Calculated properties

## AgPtZr (space group I4mm)
r2SCAN meta-GGA results
DOS at the Fermi level: 0.36 per eV per atom

## Co$_9$Mg$_2$Y (space group R$\bar{3}$m)
r2SCAN meta-GGA results
DOS at the Fermi level: 0.66 per eV per atom

## In$_4$AuPdBa$_2$ (space group Amm2)
r2SCAN meta-GGA results
DOS at the Fermi level: 0.52 per eV per atom

## In$_4$CuSr (space group Cmcm)
r2SCAN meta-GGA results
DOS at the Fermi level: 0.29 per eV per atom

## ZnNi$_4$Y$_2$Ge$_3$ (space group P$\bar{4}$m2)
r2SCAN meta-GGA results
DOS at the Fermi level: 0.56 per eV per atom

## Ru (space group P63/mmc)
r2SCAN meta-GGA results
DOS at the Fermi level: 1.06 per eV per atom

## Pt$_2$Mg$_4$Y$_5$ (space group Pbam)
r2SCAN meta-GGA results
DOS at the Fermi level: 0.88 per eV per atom

## Pd$_2$YBa (space group P4/mmm)
r2SCAN meta-GGA results
DOS at the Fermi level: 0.45 per eV per atom

## InAuPd$_6$ (space group P$\bar{6}$m2)
r2SCAN meta-GGA results
DOS at the Fermi level: 1.08 per eV per atom

## AuZr$_3$O (space group Cmcm)
r2SCAN meta-GGA results
DOS at the Fermi level: 0.65 per eV per atom

## Mo$_6$W (space group I4/mmm)
r2SCAN meta-GGA results
DOS at the Fermi level: 0.56 per eV per atom

## Nb$_4$PdSe$_8$ (space group P6$_3$/mmc)
r2SCAN meta-GGA results
DOS at the Fermi level: 0.66 per eV per atom

## SnPd$_6$Ba$_2$P (space group R$\bar{3}$m)
r2SCAN meta-GGA results
DOS at the Fermi level: 0.42 per eV per atom

## CuNiSc$_2$ (space group P4/mmm)
r2SCAN meta-GGA results
DOS at the Fermi level: 0.73 per eV per atom

## Ba3Ga2Sn2 (space group Immm)
r2SCAN meta-GGA results
DOS at the Fermi level: 0.32 per eV per atom

## Rh$_4$MgLa$_2$As$_3$ (space group P$\bar{4}$m2)
r2SCAN meta-GGA results
DOS at the Fermi level: 0.43 per eV per atom

## Ga$_2$Zn$_2$Ba (space group I4/mmm)
r2SCAN meta-GGA results
DOS at the Fermi level: 0.42 per eV per atom

## RhRuTi$_2$ (space group Fm$\bar{3}$m)
r2SCAN meta-GGA results
DOS at the Fermi level: 0.83 per eV per atom

## Nb$_3$SiS$_6$ (space group P6$_3$22)
r2SCAN meta-GGA results
DOS at the Fermi level: 0.27 per eV per atom

## Ga$_2$Pd$_8$Ge (space group C2/m)
r2SCAN meta-GGA results
DOS at the Fermi level: 0.34 per eV per atom

## ZrScS$_3$ (space group P$\bar{6}$c2)
r2SCAN meta-GGA results
DOS at the Fermi level: 0.22 per eV per atom

## Al$_2$Ta$_2$Ti$_3$ (space group R$\bar{3}$m)
r2SCAN meta-GGA results
DOS at the Fermi level: 0.85 per eV per atom

## Pd$_6$HfSc$_5$ (space group Immm)
r2SCAN meta-GGA results
DOS at the Fermi level: 0.68 per eV per atom

## PtHf$_2$N (space group Cmcm)
r2SCAN meta-GGA results
DOS at the Fermi level: 0.60 per eV per atom